Calculated properties

Within HISS, the neutral Sn vacancy in tetragonal Pd5SnSi in P4/mmm (calculated in a cell of 28 atoms) is found to have a density of states within about 0.4 eV of the Fermi level of 0.227 states/eV per atom.
Ta substituting for Zr in MgZrAuAg in F-43m (1 in 8) was studied in PBEsol, where its density of states within about 0.4 eV of the Fermi level equals 0.449 states/eV per atom.